Computed values

DFT (r2SCAN) gives a (001)-oriented surface of Nb<sub>2</sub>O<sub>2</sub>F<sub>3</sub> (C2/c, monoclinic) (5.4 Å film) a mean distance to the nearest neighbour of 1.951 Å, a distance between the film's outermost nuclei of 7.058 Å and a shortest distance between two atoms of 1.848 Å.
optB88-vdW gives a Co substitutional on Cu in L10 CuAu (P4/mmm, tetragonal) (1 in 16) a density of states within about 0.4 eV of the Fermi level of 0.375 states/eV per atom, a net spin moment of the cell of 1.469 μB and a largest spin moment on one atom of 1.534 μB.
AM05 gives Hf<sub>2</sub>CN (P4/nmm, tetragonal) a density of states within about 0.2 eV of the Fermi level of 0.183 states/eV per atom.
DFT (r2SCAN) gives MnFe5CoGe (Pm) a density of states within about 0.4 eV of the Fermi level of 0.517 states/eV per atom, a spin polarisation near the Fermi level of -22.01 %, a largest spin moment on one atom of 3.259 μB and an energy of mixing from Fe6CoGe and Mn6CoGe in the R-3m structure of 14.34 meV/atom.
PET-OMAD-S (machine-learned potential) predicts that Nb<sub>2</sub>Ta<sub>2</sub>C<sub>3</sub> (R-3m, rhombohedral) (remark: without LO-TO splitting) has a highest zone-center phonon frequency of 657 cm-1.
RS-DDH gives ScSbO4 (I41md) a calculated widest gap near the Fermi level of 3.362 eV and a calculated gap between filled and empty levels of 3.362 eV.
PET-OMat-S (machine-learned potential) predicts that the (110) surface of Ir3Co4Pt (P4mm) (9.3 Å film) has a surface energy of 2.45 J/m2.
hybrid DFT (HSE06) gives a neutral Zn vacancy defect (site 5 of 5) in Zn<sub>5</sub>Cd<sub>3</sub>Se<sub>8</sub> (Pmm2, orthorhombic) (32-atom cell) (remark: doubtful: the moment doesn't fit the electron count, so bands are partly filled on this k-mesh) a calculated widest gap near the Fermi level of 1.221 eV, a calculated gap between filled and empty levels of 0.000 eV, a net spin moment of the cell of 1.25 μB and a largest spin moment on one atom of 0.239 μB.
r2SCAN+D3(BJ) gives a 2D slab of SnPdSe<sub>3</sub> (P2<sub>1</sub>/m, monoclinic) (1 layer) a mean distance to the nearest neighbour of 2.579 Å, a height between the outermost atoms of 6.359 Å, a lattice constant a of 3.813 Å and a lattice constant b of 6.558 Å.
HISS gives the (100) surface of KNaMoO2F4 (P4/nmm) (9.0 Å film) an ionization energy of 8.80 eV.
optB88-vdW gives a neutral Ge interstitial in RuSrGe<sub>3</sub> (P6<sub>3</sub>/mmc, hexagonal) (30-atom cell) (remark: doubtful: the average over energy may be far from the value at the Fermi level itself, and can even change the other way) a density of states within about 0.4 eV of the Fermi level of 0.274 states/eV per atom.
DFT (PBEsol) predicts that PtBa<sub>6</sub>S<sub>5</sub> (C2/m, monoclinic) has a mean electron effective mass of 1.34 m_e.